At the r²SCAN with HSE06 band edges level, magnesium on the hafnium site in orthorhombic Hf2MgO5 (Cmcm) (remark: further charges may be stable) shows a PL FWHM (300 K, electron capture, initial charge -1) of 0.74 eV.
According to DFT-HSE06, TiS3 (Cmcm) has a calculated band gap of the monolayer of 1.12 eV.
At the DFT-r2SCAN level, the hexagonal Zn3Sr4F14 (11-20) surface (P-62m) (F termination above F and 2 Zn, from the bulk band edges) shows a VBM depth below vacuum of 8.36 eV.
According to DFT-HSE06, As2S3 (R-3m) has a calculated band gap of the monolayer of 1.52 eV.
According to DFT-r2SCAN, the trigonal NiBiTeO6 (0001) surface (P-31c) (half a plane of Bi termination above 3 O) has a Bi surface-atom displacement along the outward normal, referenced to the slab center of -0.34 Å.
According to r²SCAN+rVV10, an excess electron self-trapped as a small polaron in monoclinic CdAg2SiTeSe3 (Cm) (remark: no self-trapped carrier was found) has a stabilisation energy of the self-trapped state of 0.00 eV.
According to r²SCAN+U+rVV10, CoSb2S2O4F12 (P-1) has a shortest S–O bond length of 1.43 Å, a shortest Sb–F bond length of 1.87 Å and a shortest Co–O bond length of 2.03 Å.
At the r²SCAN with HSE06 band edges level, the germanium vacancy in tetragonal Ca4GeP4 (P42/nmc) (remark: further charges may be stable) shows a (0/2+) CTL above the VBM of 0.67 eV and a (0/2+) CTL below the CBM of 0.14 eV.